First-principles data

1. PtHgF6 in R-3, -0.8% uniaxial strain along [0001]: r²SCAN strain energy 0.084 meV per atom, uniaxial stress σ (positive in tension) -0.233 GPa